Compound & Space group & System & Method & Result \\
\hline
ordered ZnGe$_{0.5}$Si$_{0.5}$P$_2$ & I-4, No. 82 & - & G₀W₀@r2SCAN (with r2SCAN's spin-orbit coupling added) & computed direct QP gap (G₀W₀+SOC) 2.18 eV; computed energy of the minimum direct gap above E$_g$ in G₀W₀ with SO coupling 0.13 eV \\
Au$_3$Ta$_7$O$_{19}$ & P6$_3$/m, No. 176 & shells: Au 5d O 2p & PBEsol-1/2 on Au 5d and O 2p & offset of the lowest direct bandgap above the fundamental bandgap in PBEsol-1/2 with the self-energy correction on gold 5d and oxygen 2p 0.00 eV \\
Ag$_2$CdSiTe$_2$Se$_2$ & C2, No. 5 & - & r2SCAN+rVV10 & K$_0$ 45 GPa \\
CaPb$_2$O$_2$Cl$_2$ & C2/m, No. 12 & - & the Bethe-Salpeter equation for an X-ray absorption spectrum (on r2SCAN's bands) & Cl K-edge XANES first-peak cross section (BSE) 0.14 Mb \\
KCa$_3$Pd$_8$ & R3m, No. 160 & - & r2SCAN meta-GGA & elastic shear modulus 38 GPa; elastic modulus 101 GPa \\
tetragonal PrAg2Sn2(116) surface & I4/mmm, no. 139 & - & r2SCAN+rVV10 & electron work function 4.03 eV \\
La$_3$Ni$_2$B$_2$N$_3$ & I4/mmm, No. 139 & - & r2SCAN meta-GGA & K$_0$ 153 GPa \\
Ti$_2$MoGe$_2$ & P4/mbm, No. 127 & - & r2SCAN meta-GGA & Δω = ω(compressed) − ω$_0$ of the highest Raman-active mode at 1% linear compression 19.0 cm⁻¹ \\